Computed values

crystal & space group & functional & remark & total magnetic moment per atom [μ_B/atom] \\
\hline
Sm3Co2Ge4 & C2/m & r²SCAN & 4f moments left out & 0.00 \\
Pb2Sn(PO4)2 & C2/c & vdW-DF3-opt2 & - & 0.00 \\